{"formula": "Pd8Cu2Sn", "sg": "C2/m", "xc": "r²SCAN", "mean Bader charge (Pd) [e]": -0.18, "mean Bader charge (Cu) [e]": 0.26, "mean Bader charge (Sn) [e]": 0.93}
{"formula": "VCs4Cl6", "sg": "No. 128", "xc": "r2SCAN+U+rVV10", "mean Bader charge (Cs) [e]": 0.86, "mean Bader charge (V) [e]": 1.44, "mean Bader charge (Cl) [e]": -0.81}